interstitial F at the coincidence interface of B20 CoSi(001) with Ti(0001), one solute atom per 1.15 nm², matched at 6:15 surface cells, rotated by 0°, Ti strained by 3.4% and -0.5%
functional: r2SCAN
remark: not checked against measurements; an idealized interface, with no sites tried inside the Ti; the partner has distorted; r2SCAN probably overstates its magnetism; a lower, rearranged form isn't counted; may not be fully relaxed; the host has moments that may be an artifact; the interface was relaxed in a higher electronic state
ground-state-site segregation energy from an interstitial site in bulk CoSi (negative if energetically favourable): -6.35 eV